According to DFT-LDA, Zr₂WGe₆ (space group C222) has a density of states N(E) averaged over approximately EF ± 0.2 eV of 0.260 states/eV per atom.
According to r²SCAN+rVV10, UNi₂In (space group Fm3̄m) (+3.6% biaxial strain parallel to (001)) has a density of states N(E) averaged over approximately EF ± 0.2 eV of 1.438 states/eV per atom, a mean Fermi velocity ⟨vF⟩ of 1.800 10⁵ m/s, a strain energy of 32.66 meV atom⁻¹ and a mean in-plane normal stress in the tension-positive convention of 8.640 GPa.